Crystal & Symmetry & Case & Functional & Remark & Result \\
\hline
dissociation of adsorbed HCOOH into adsorbed COOH and H on I-precovered Mo(110) (5.3 I atoms per nm²) & - & 1.12 nm² of surface per periodic cell & harmonic transition-state theory on RPBE//rev-vdW-DF2 & the barrier may be too high, as the path starts above the reactants' lowest state; the layer rearranges into a higher form than its reference, and a lower one may exist; any barrier to entering the layer is left out & log10 of the reactive sticking probability at 300 °C, assuming no blocking by the layer -10.2 \\
fluorinated ZnO(10$\bar{1}$0) surface of wurtzite, 11.9 F per nm² & - & surface Zn atom (bonded to O and 2 F, and to O of the adsorbate; 0.3 Å below the adsorbate-free surface's top heavy atom) beside intact adsorbed hexafluoroacetylacetone (enol), 0.75 nm⁻² coverage & PBEsol ΔSCF on r2SCAN+rVV10 geometries & its lab check passed, but had no case like this; the surface is metastable, as it has a lower form; at best metastable, as a reacted form is lower; a bond of the surface opens & Zn 2p3/2 relative binding energy (substrate line set to zero) 0.66 eV \\
hydroxylated h-La$_{2}$O$_{3}$(0001) with 10.0 OH nm⁻² & - & O atom (in CH4AlO; bonded to H and Al, and to La of the surface; accepting 2 H bonds from O) of the adsorbed product of the step O-AlMe2* + H2O → O-AlMe(OH)* + CH4 (earlier: AlMe3 monomer binds at O-H and loses Me as CH4), 0.83 nm⁻² coverage & HSE06 ΔSCF on r2SCAN+rVV10 geometries & its lab check passed, but had no case like this; one of several forms of this termination; the surface is metastable, as it has a lower form; the product may have lower forms; a little less sure, as it converged slowly & BE(O 1s) relative to E$_{vac}$ of the surface prior to adsorption (single-line experimental calibration) 535.87 eV \\
aluminum monophosphide & F$\bar{4}$3m & sheared along [$\bar{1}$$\bar{1}$2] on (111), cell otherwise free to relax & r2SCAN & - & volumetric strain at a shear strain of 21% -1.0 %; volumetric strain at a shear strain of 24.5% -1.3 % \\
AlClI$_{2}$* → AlClI* + I* on the Al-terminated Ni$_{2}$Al$_{3}$(10$\bar{1}$1) surface & - & - & optB88-vdW//rev-vdW-DF2 & this method puts whole depositions too far uphill & ΔE of reaction with adsorbates at infinite separation -0.06 eV \\
rutile TiO2 with 1 La for Ti and 1 Cl for O in 16 formula units & - & lowest arrangement found, stress-free, space group Cm, the ideal rutile cell's axes a ≤ b & PBEsol on r2SCAN+rVV10 geometries & not checked against measurements; the rutile cell can't hold a distortion that may lower it; its symmetry isn't settled & ⟨Z*$_{aa}$⟩ of Ti 5.46 e; average Born dynamical charge of Ti along b 5.46 e; average c-axis Born charge of titanium 6.93 e; ⟨Z*$_{aa}$⟩ of La 4.24 e; average Born dynamical charge of La along b 4.24 e; average c-axis Born charge of lanthanum 5.50 e \\
zinc blende Si$_{0.5}$Ge$_{0.5}$ & - & W at the Si position (W$_{Si}$), an ordered alloy, charge 0, spin 1, about Td symmetry, nucleus: Ge with 3 Si at 2.40 Å and 1 W at 2.49 Å, 2.49 Å from the atom with the most spin, mean of 4 alike & DD-PBE0 on HSE06 geometries & the isotropic part lacks core polarization & ⁷³Ge Fermi contact hyperfine interaction 13.0 MHz; b(⁷³Ge) (hyperfine tensor with A∥ = a + 2b) 0.61 MHz \\
zinc-blende ZnS(110), with one H$_{2}$S for each top Zn, a third of them split into SH and H & - & reaction S-H* + Si2Cl6 → S-Si(SiCl3)Cl2* + HCl (first ligand exchange; SiCl3 = trichlorosilyl), cell cross-section 1.22 nm² parallel to the surface & transition-state theory on ωB97M-V//r2SCAN+rVV10 & r2SCAN+rVV10 missed its lab check on barriers; the reference surface relaxed to a lower form & log10 of the rate in s⁻¹ per unoccupied site for gas-phase reactant at 1 Torr crossing the barrier at 100 °C -2.7; log10 of the rate in s⁻¹ per unoccupied site for gas-phase reactant at 1 Torr crossing the barrier at 200 °C -2.3; log10 of the rate in s⁻¹ per unoccupied site for gas-phase reactant at 1 Torr crossing the barrier at 300 °C -2.0; log10 of the rate in s⁻¹ per unoccupied site for gas-phase reactant at 1 Torr crossing the barrier at 400 °C -1.8; log k (base 10, s⁻¹) referenced to the adsorbed state, T = 100 °C 2.4; log k (base 10, s⁻¹) referenced to the adsorbed state, T = 200 °C 4.3 \\